Crystal & System & Method & Remark & Segregation energy from a substitutional site in bulk MoSi2 (negative if bound) (most stable site) [eV] \\
\hline
MoSi$_2$ (C11b), (114)[1$\bar{1}$0] symmetric tilt GB, Co on Mo site & Γ = 1/0.81 atoms/nm² & RPBE & not checked against measurements & -1.68 \\